DFT results

r²SCAN+rVV10 gives bilayer MnSe2 an out-of-plane interlayer stiffness of 49.1 GPa/nm, a shear stiffness per unit area of 15.0 GPa/nm and an interlayer gap measured between outermost atom centers of 3.11 angstrom.
r²SCAN+rVV10 gives Li2O(110) with a Ru(0001) overlayer a vertical distance across the interface of 2.31 angstrom.
r²SCAN+rVV10 gives a MgI2(0001)/hexagonal CdS(0001)B junction, lattice match 2 an interface separation energy of 0.319 J/m², a d_min (film–substrate) of 3.26 angstrom and a dipole potential step across the interface of -0.601 eV.
r²SCAN+rVV10 with HSE06 band edges gives Pmc21 InGaN2(100) [wurtzite (11-20)] on Fd-3m Ge(100) a hole barrier from InGaN2 into Ge of -1.74 eV and an electron barrier from Ge into InGaN2 of -0.820 eV.
r²SCAN+rVV10 with HSE06 band edges predicts that Zn2SnO4(001) [spinel (100)] with a ZnSnSb2(100) overlayer has a hole barrier from ZnSnSb2 into Zn2SnO4 of 2.77 eV and an electron barrier from Zn2SnO4 into ZnSnSb2 of 0.320 eV.
r²SCAN+rVV10 gives AlGeTe3 in R-3, #148 a volume per atom of 29.5 Å³ per atom.
r²SCAN+rVV10 gives a Cr2AlC(0001)/rhombohedral GeTe(11-20) junction, lattice match 2 (remark: this method failed a lab check: work of separation) an interface separation energy of 2.82 J/m².
r²SCAN+rVV10 with HSE06 band edges predicts that WSe2(0001) with a TlSbTe2(0001) overlayer has a hole barrier from TlSbTe2 into WSe2 of 1.12 eV and an electron barrier from WSe2 into TlSbTe2 of -0.181 eV.
r²SCAN+rVV10 with HSE06 band edges predicts that F-43m SiC(100) on Pnma Sr3GeO(010) has a hole barrier from SiC into Sr3GeO of -1.27 eV and an electron barrier from Sr3GeO into SiC of 0.294 eV.
r2SCAN predicts that a (103)-oriented surface of MnNi7As2 in I4/mmm, #139 has a surface energy of 1.44 J/m².
r²SCAN+rVV10 with HSE06 band edges predicts that BaTe2(100) with a Li2PdO2(001) overlayer has a hole barrier from Li2PdO2 into BaTe2 of -1.91 eV and an electron barrier from BaTe2 into Li2PdO2 of 0.259 eV.
HSE06 with spin–orbit coupling gives the junction between ZnSe and AlGaAs (Al fraction 0.9375), strained to Ge (110) (remark: this method failed a lab check: barrier for electrons) an electron barrier from ZnSe into Al0.9375Ga0.0625As of 0.185 eV.
r²SCAN+rVV10 with HSE06 band edges gives WSe2/HgI2 bilayer (remark: this method failed a lab check: barrier for holes) a hole barrier from HgI2 into WSe2 of -1.19 eV.
r²SCAN+rVV10 with HSE06 band edges gives BaSb2O6(10-11) with a cubic ZnS(110) overlayer a hole barrier from ZnS into BaSb2O6 of 2.58 eV and an electron barrier from BaSb2O6 into ZnS of 1.11 eV.
r²SCAN+rVV10 predicts that P-3m1 Ag2BaS2(0001) on Fd-3m Si(111) has a d_min (film–substrate) of 2.25 angstrom.
r²SCAN+rVV10 predicts that the Ta(100)/single-layer GaS contact (remark: the sheet didn't stay whole) has an unrelaxed work of separation W_sep of 3.95 J/m², an out-of-plane spacing between the 2D layer and the electrode of 2.06 angstrom, a WF of the contact of 3.86 eV and a vacuum level shift on adding the 2D layer of 0.864 eV.
r²SCAN+rVV10 with HSE06 band edges predicts that VFeSb(100) with a Ba2ZnO3(001) overlayer has a hole barrier from Ba2ZnO3 into VFeSb of -2.46 eV and an electron barrier from VFeSb into Ba2ZnO3 of 0.563 eV.
r²SCAN+rVV10 with HSE06 band edges gives MoSe2(0001) with a CuScO2(10-10) overlayer a hole barrier from CuScO2 into MoSe2 of -0.276 eV and an electron barrier from MoSe2 into CuScO2 of 1.98 eV.
r2SCAN predicts that Hf6N in P-31m, #162 has a volume per atom of 19.6 Å³ per atom.
r²SCAN+rVV10 with HSE06 band edges gives the Ta(110)/Ag2MoO4(110) interface (remark: this method failed a lab check: a barrier's change between two metals on one substrate) a Schottky barrier to the conduction band of 1.48 eV and a Schottky barrier to the valence band of 2.01 eV.
r²SCAN+rVV10 gives Ir(001) on BaF2(111) (fluorite structure) (remark: this method failed a lab check: a work of adhesion's change between two substrates) a work of interfacial separation per unit area of 0.700 J/m², an adhesion energy Wad (capped at twice the metal's surface energy) of 0.700 J/m² and a contact angle of 143 degrees.
r²SCAN+rVV10 predicts that a MoP(0001)/tetragonal MoO2(100) junction, lattice match 2 has an interface separation energy of 3.31 J/m², a d_min (film–substrate) of 1.94 angstrom and a Φ(MoP) − Φ(MoO2) of -2.02 eV.
r2SCAN predicts that SrNi4Sn2 in I4/mcm, #140 has a formation enthalpy of -0.29 eV/atom.
HSE06 with spin–orbit coupling predicts that the junction between MgSe and ZnSTe (Te fraction 0.75), strained to ZnS0.25Te0.75 (001) has an electron barrier from MgSe into ZnS0.25Te0.75 of -0.0713 eV, a hole barrier from MgSe into ZnS0.25Te0.75 of -1.63 eV, a calculated band gap of MgSe of 3.52 eV and a calculated band gap of ZnS0.25Te0.75 of 1.82 eV.
r²SCAN with HSE06 band edges predicts that a Be/InP(110) stack (remark: this method failed a lab check: a barrier's change between two contacts on one III–V crystal; this method failed a lab check: a barrier's change between two nitrides or other such compounds on Si or Ge) has a Schottky barrier to the conduction band of -0.0817 eV and a Schottky barrier to the valence band of 1.42 eV.
r²SCAN+rVV10 predicts that Ti-ended Ti2AlN(0001) with a Cu(111) overlayer has a work of interfacial separation per unit area of 4.39 J/m², an adhesion energy Wad (capped at twice the metal's surface energy) of 3.71 J/m², a contact angle of 0 degrees and a vertical distance across the interface of 2.21 angstrom.
r²SCAN+rVV10 with HSE06 band edges gives AlAs(110) with a BeF2(10-11) overlayer a hole barrier from BeF2 into AlAs of -6.40 eV and an electron barrier from AlAs into BeF2 of 2.68 eV.
r²SCAN+rVV10 gives a NaScO2(0001)/WSe2(0001) junction an interface separation energy of 0.343 J/m², a d_min (film–substrate) of 3.08 angstrom and a dipole potential step across the interface of -1.31 eV.
r²SCAN+rVV10 predicts that Ca-ended CaSnO3(010) with a Pt(001) overlayer has a vertical distance across the interface of 2.41 angstrom.
r2SCAN predicts that Zr4Co2In5 in P2/m, #10 has a bulk modulus of 100 GPa.
r²SCAN+rVV10 with HSE06 band edges gives the Ir(100)/single-layer α-In2Se3 (octahedral In down) contact (remark: the sheet didn't stay whole; this method failed a lab check: a barrier's change between two contacts, against spectra) a Schottky barrier to the conduction band of -0.240 eV and a Schottky barrier to the valence band of 1.78 eV.
r²SCAN+rVV10 gives I4/mcm SrS2(100) on Fm-3m BaS(100), fit 2 an interface separation energy of 0.591 J/m², a d_min (film–substrate) of 2.97 angstrom and a dipole potential step across the interface of 0.892 eV.